[r2SCAN+rVV10] C5H12N8O8 (I-4, no. 82): bulk modulus = 20 GPa
[DFT-r2SCAN] Ca2Pd6Sb (C2/m, no. 12): elastic constant (C11) = 145 GPa, elastic constant (C12) = 74.7 GPa, elastic constant (C13) = 86.5 GPa, elastic constant (C22) = 159 GPa, elastic constant (C23) = 96.0 GPa, elastic constant (C33) = 147 GPa
[r2SCAN+rVV10 shifted to the HSE06 gap] C10H11BrO (P21): onset of direct absorption at 1 per μm = 5.36 eV, calculated onset above band gap = 0.09 eV, onset of direct absorption at 10 per μm = 5.42 eV, direct absorption at 589 nm = 0.00 per μm, efficiency of an ideal solar cell 0.5 μm thick by direct absorption = 0.0 %
[r2SCAN+U] cubic perovskite LaNiO3: unscreened plasma energy of free electrons = 3.45 eV, lowest plasmon = 10.31 eV, sunlight absorbed by an opaque piece = 68 %, daylight through a 10 nm film = 78 %, mean interband ε2 from 800 to 2500 nm = 5.1
[DFT-r2SCAN] RbRuTeO6 (P312, no. 149): energy above hull = 7 meV/atom, cohesive energy = 4.21 eV/atom, density = 4.57 g/cm³, formation energy with spin-orbit coupling = -1.276 eV/atom
[DFT-r2SCAN] KAmO2(CO3) (P63/mmc, no. 194): mean Bader basin volume (K) = 18.8 Å³, mean Bader basin volume (Am) = 15.3 Å³, mean Bader basin volume (C) = 3.0 Å³, mean Bader basin volume (O) = 14.9 Å³
[DFT-HSE06] TmCuSi (P63/mmc, no. 194) (remark: 4f levels left out): calculated band gap = 0.00 eV
[DFT-r2SCAN] Rh4Cu3 (I4/mmm): volume = 12.9 Å³/atom
[DFT-r2SCAN] Sc2PtAg (P4/mmm, no. 123): states at Fermi level with spin-orbit coupling = 0.59 per eV per atom
[r2SCAN+rVV10] Ba2CuAu (R3m, no. 160): elastic constant (C11) = 46.9 GPa, elastic constant (C12) = 19.9 GPa, elastic constant (C13) = 9.1 GPa, elastic constant (C33) = 25.2 GPa, elastic constant (C44) = 3.9 GPa, elastic constant (C14) = 1.7 GPa
[DFT-r2SCAN] Pd3ZnIn2 (P4/mmm, no. 123): elastic constant (C11) = 159 GPa, elastic constant (C12) = 135 GPa, elastic constant (C13) = 130 GPa, elastic constant (C33) = 172 GPa, elastic constant (C44) = 63.3 GPa, elastic constant (C66) = 64.8 GPa
[DFT-r2SCAN] Eu2H2BrCl (P4mm): nearest neighbours (Eu–H) = 2.43 Å, nearest neighbours (Eu–Cl) = 3.04 Å, nearest neighbours (Eu–Br) = 3.13 Å
[DFT-r2SCAN] LaCoGe (Pnma, no. 62): quadrupole coupling size (Co) = 44.9 MHz, highest NQR line (Co) = 9.35 MHz, field gradient Vzz (Ge) = 2.35 ×10²¹ V/m², field gradient's asymmetry (Ge) = 0.80, quadrupole coupling size (Ge) = 11.2 MHz, highest NQR line (Ge) = 1.76 MHz
[DFT-r2SCAN] SmAg2Ge2 (I4/mmm, no. 139): width of hyperbolic range = 0.00 eV, mean interband ε2 from 800 to 2500 nm = 32
[DFT-r2SCAN] Y2InC (P63/mmc, no. 194): mean Bader charge (Y) = 1.71 e, mean Bader charge (In) = -1.10 e, mean Bader charge (C) = -2.31 e
[DFT-HSE06] Li3V(HPO4)(PO4)(OH) (C2/m, no. 12): calculated least direct gap = 3.47 eV